Calculated properties

## NbWReS6 [P1], temperature: 300
r2SCAN+rVV10 results
isotopically pure average lattice thermal conductivity at room temperature (r2SCAN, BTE): 56.47 W/mK
four-phonon contribution to the total scattering rate of heat-carrying phonons at room temperature (BTE, r2SCAN): 2.8 %
mean free path above which phonons carry half of the heat at room temperature (Boltzmann transport, r²SCAN): 210.1 nm

## W2Tc5Ge2 [I4/mmm]
isotropic Eliashberg theory in PBEsol results
Tc (isotropic Migdal–Eliashberg): 7.5 K

## ThSn₆Ru₄Te₆ [R3̄]
DFT (PBEsol) results
density: 8.67 g/cm^3
decomposition energy (negative if stable): 61 meV per atom

## K₂ZrO₃ (potassium zirconate) [Cmc2₁]
HSE06+D3 results
decomposition energy (negative if stable): 36 meV per atom

## WMoO₄ [P1̄]
HSE06 hybrid DFT results
volume: 11.2 Å3/atom

## Ga₄SnSb₂Se [I4̄2m]
r2SCAN+rVV10 results
κL along a at room temperature (BTE, r2SCAN): 11.65 W/mK
κL along b at room temperature (r2SCAN, phonon BTE): 11.65 W/mK
lattice thermal conductivity along the c axis at room temperature (BTE, r2SCAN): 9.62 W/mK
mean free path above which phonons carry half of the heat at room temperature (Boltzmann transport, r²SCAN): 152.2 nm
isotopically pure average lattice thermal conductivity at room temperature (r2SCAN, BTE): 11.17 W/mK
four-phonon contribution to the total scattering rate of heat-carrying phonons at room temperature (BTE, r2SCAN): 12.8 %

## Mn₂FeO₃ [I4̄m2]
r2SCAN+U results
E(lowest non-FM order) − E(FM): -172 meV per magnetic atom

## Li₂S (lithium sulfide) [P6₃/mmc], (112̄6) facet
r2SCAN+rVV10 results
γ_surf: 0.12 J/m^2

## YAlH6 [R-3m]
HSE06 hybrid DFT results
calculated energy band gap: 3.07 eV

## LaOs3IrSb12 [R-3], temperature: 300
r2SCAN meta-GGA results
lattice thermal conductivity along the c axis at room temperature (BTE, r2SCAN): 1.95 W/mK

## Pt₇Al₃O₆ [R3̄m]
r2SCAN meta-GGA results
formation energy: -1.61 eV atom⁻¹

## MgIn2GeP4 [I-4]
HSE06 hybrid DFT results
calculated energy band gap: 1.66 eV